Calculated properties

We ran rev-vdW-DF2 on the transition state for diffusion of O into the Al-terminated Al3Ti(110) surface (the most weakly bound atom of an adsorbed layer of 10.0 O atoms/nm² (7 per cell), with the others left on the surface, between its most stable site up to 2.15 Å deep and that 2.15 to 5 Å deep) (remark: the layer reconstructs the surface, and other reconstructions may be lower) and found that its Δz of O from the topmost clean-surface atoms (positive outward) is -2.59 Å, its d_min(O–Al) is 1.88 Å, its d_min(O–Ti) is 2.14 Å, its minimum separation between this O and the remaining O adatoms is 2.59 Å and its net Bader charge of O is -1.75 e.